## Ti6Bi2P (space group P-62m)
DFT-r2SCAN results
volume: 18.2 Å³/atom